TlGeCl₃ (space group Pna2₁) by r²SCAN+rVV10 -> minimum directional electron effective mass 0.56 m₀, largest principal value of the conduction-band effective mass tensor 2.61 m₀, vertical energy gap from the conduction band edge to the next band up 0.17 eV, closest approach in energy of the next band to the lowest conduction band in the vicinity of the CBM 0.00 eV, absolute CBM offset between spin channels 0.00 eV, hole effective mass in the lightest direction 0.42 m₀
hexagonal MgB₂ by r²SCAN+rVV10 -> E_f -0.19 eV per atom; vs lab value: formation enthalpy = -13.3 kcal/mol (298 K)
Ti₁₆Ni₄₇ (space group C2/m), no spin by DFT-r2SCAN -> E_f -0.44 eV per atom
HgGa₂Se₂ (space group R3̄m) by r²SCAN, averaged at 300 K, over all directions -> direction-averaged hole mass 0.36 m₀
Li₂V₂Mo₃S₁₀ (space group Cmcm) by DFT-r2SCAN -> net magnetization 0.00 μB per atom
Ca2PdO3 (space group Immm), (121) surface by DFT-r2SCAN -> surface energy 1.10 J m-2
Ti₆Ta₃Au₄C₆ (space group R3m) by DFT-r2SCAN -> density 11.14 g/cm³, E_hull (compound itself excluded from the hull) 39 meV/atom, cohesive energy 6.61 eV per atom, density of states at the Fermi level 0.46 per eV per atom
Mg₂HgZn₂S₅ (space group C2) by r²SCAN+rVV10 -> net magnetization 0.00 μB per atom
MgAl₂SnP₄ (space group Pc) by DFT-HSE06 -> calculated smallest direct gap 2.18 eV, calculated band-gap energy (incl. SOC) 2.02 eV
LaPrSn6 (space group Fm-3m) by DFT-r2SCAN -> E_f -0.53 eV per atom
Rb₁₆W₇O₂₉ (space group P1) by DFT-r2SCAN -> net magnetization 0.00 μB per atom
Zr₃TiO (space group Pm3̄m) by r²SCAN+rVV10 -> cell volume per atom 17.8 Å3/atom